Calculated properties

Formula, Space group, Case, Theory, Result
TaHfC2, R3m, -, GGA-PBEsol, lowest optical phonon at the zone centre (negative if imaginary) 119.1 cm⁻¹; resistivity from phonons at 300 K (in the basal plane) 36.41 μΩ cm; resistivity from phonons at 300 K (along c) 98.45 μΩ cm; electron-phonon coupling constant λ 0.717; electrons' mean free path at 300 K 2.855 nm
BiAuOSe, Cmme, on the lattice of YAuOSe, r²SCAN, lowest optical phonon at the zone centre (negative if imaginary) 20.02 cm⁻¹